First-principles data

formula & system & theory & remark & result \\
\hline
reaction of HCl with Si(OSiH$_{3}$)$_{2}$F–OSiH$_{3}$ (model compound for SiO$_{2}$) that cleaves the Si–O linkage in aqueous solution & 3 additional explicit water molecules, 1 M preassociated etchant, associative pathway & ωB97M-V/C-PCM//B3LYP-D4 & this method missed its lab check & Gibbs energy of the reactant complex relative to the separated reactants (25 °C) 28.2 kJ/mol; Gibbs energy of the intermediate relative to the separated reactants (adduct, 25 °C) 84.7 kJ/mol; Gibbs energy of the second transition state relative to the separated reactants (Si-O breaks and H transfer, 25 °C) 92.2 kJ/mol; Gibbs energy of the product complex relative to the separated reactants (25 °C) 83.8 kJ/mol \\
wet-etch reaction in which aqueous HF$_{2}$⁻ breaks the Ge-Ge bond of germanium modeled as a Ge(GeH$_{3}$)$_{2}$F-GeH$_{3}$ cluster & plus 3 explicit H2O, etchant conc. 1 M, proceeding associatively & PBE0-D3(BJ)/SMD//B3LYP-D4 & this method missed its lab check & Gibbs energy of the reactant complex relative to the separated reactants (25 °C) 30.1 kJ/mol; Gibbs energy of the first intermediate relative to the separated reactants (adduct, 25 °C) 36.6 kJ/mol; Gibbs energy of the second intermediate relative to the separated reactants (with the bond broken and a new group on the center, 25 °C) 136.4 kJ/mol; Gibbs energy of the product complex relative to the separated reactants (25 °C) 31.8 kJ/mol \\
the aqueous cleavage of the Ge-Ge bond of GeH(GeH3)2-GeH3 (a cluster model of germanium) by water & 3 further explicit waters, in pure water, direct path with no adduct & ωB97M-V/C-PCM//B3LYP-D4 & this method missed its lab check & Gibbs energy of the reactant complex relative to the separated reactants (25 °C) 34.3 kJ/mol; Gibbs energy of the first intermediate relative to the separated reactants (with the bond broken and a new group on the center, 25 °C) 184.5 kJ/mol; Gibbs energy of the second intermediate relative to the separated reactants (with the bond broken and a new group on the center, 25 °C) 180.1 kJ/mol; Gibbs energy of the product complex relative to the separated reactants (25 °C) 55.2 kJ/mol \\
aqueous cleavage of the B-O bond of [B(OH)3-OH]⁻ by H2O2 (keeping its O-O bond) & reactants plus 3 explicit H2O, etchant conc. 1 M, dissociative mechanism & LC-ωPBE-D3(BJ)/SMD//B3LYP-D4 & this method missed its lab check & Gibbs energy of the reactant complex relative to the separated reactants (25 °C) 7.8 kJ/mol; Gibbs energy of the first transition state relative to the separated reactants (B-O breaks and H transfer, 25 °C) 57.0 kJ/mol; Gibbs energy of the intermediate relative to the separated reactants (with the bond broken and nothing in its place, 25 °C) 16.9 kJ/mol; Gibbs energy of the second transition state relative to the separated reactants (B-O forms, 25 °C) 43.0 kJ/mol; Gibbs energy of the product complex relative to the separated reactants (25 °C) 3.3 kJ/mol \\
the aqueous cleavage of the Si-N bond of Si(OH)3-N(SiH3)2 (a cluster model of silicon nitride) by H2PO4⁻ & 3 further explicit waters, etchant at 1 mol/L, associative path & LC-ωPBE-D3(BJ)/SMD//B3LYP-D4 & this method missed its lab check & Gibbs energy of the reactant complex relative to the separated reactants (25 °C) 8.4 kJ/mol; Gibbs energy of the first transition state relative to the separated reactants (Si-O forms, 25 °C) 36.4 kJ/mol; Gibbs energy of the first intermediate relative to the separated reactants (adduct, 25 °C) 33.1 kJ/mol; Gibbs energy of the second transition state relative to the separated reactants (H transfer, 25 °C) 60.0 kJ/mol; Gibbs energy of the second intermediate relative to the separated reactants (adduct, 25 °C) 23.5 kJ/mol; Gibbs energy of the third transition state relative to the separated reactants (Si-N breaks, 25 °C) 27.1 kJ/mol \\
silicon nitride wet-etch step in which H2O cleaves the Si-N bond of the model cluster Si(NH$_{2}$)$_{2}$F-NHSiH$_{3}$ in aqueous solution & associative mechanism, in pure water, 2 extra water molecules treated explicitly & PBE0-D3(BJ)/SMD//B3LYP-D4 & this method missed its lab check & Gibbs energy of the reactant complex relative to the separated reactants (25 °C) 10.4 kJ/mol; Gibbs energy of the first transition state relative to the separated reactants (Si-O forms, 25 °C) 40.1 kJ/mol; Gibbs energy of the first intermediate relative to the separated reactants (adduct, 25 °C) 38.1 kJ/mol; Gibbs energy of the second transition state relative to the separated reactants (3 H transfers, 25 °C) 55.4 kJ/mol; Gibbs energy of the second intermediate relative to the separated reactants (adduct, 25 °C) -29.5 kJ/mol; Gibbs energy of the third intermediate relative to the separated reactants (adduct, 25 °C) 26.3 kJ/mol \\
SiH(OH)-Si bond cleavage on model Si(100) (edge of a Si10 cage, H caps, etching species: HF, solvent: water) & plus 3 explicit H2O, etchant conc. 1 M, proceeding associatively & PBE0-D3(BJ)/SMD//B3LYP-D4 & this method missed its lab check & Gibbs energy of the reactant complex relative to the separated reactants (25 °C) 10.2 kJ/mol; Gibbs energy of the first intermediate relative to the separated reactants (adduct, 25 °C) 53.2 kJ/mol; Gibbs energy of the second transition state relative to the separated reactants (Si-Si breaks, 25 °C) 72.2 kJ/mol; Gibbs energy of the second intermediate relative to the separated reactants (with the bond broken and a new group on the center, 25 °C) 60.3 kJ/mol; Gibbs energy of the third transition state relative to the separated reactants (2 H transfers, 25 °C) 58.7 kJ/mol; Gibbs energy of the product complex relative to the separated reactants (25 °C) -49.3 kJ/mol \\
aqueous cleavage of the Si-N bond of Si(OH)-NH at a corner of the cage Si4(NH)6, whose other corners bear H (a cluster model of silicon nitride) by water & direct pathway with no adduct intermediate, in pure water, 3 extra water molecules treated explicitly & PBE0-D3(BJ)/SMD//B3LYP-D4 & this method missed its lab check & Gibbs energy of the reactant complex relative to the separated reactants (25 °C) -3.1 kJ/mol; Gibbs energy of the transition state relative to the separated reactants (Si-O forms and Si-N breaks, 25 °C) 52.9 kJ/mol; Gibbs energy of the product complex relative to the separated reactants (25 °C) -92.6 kJ/mol \\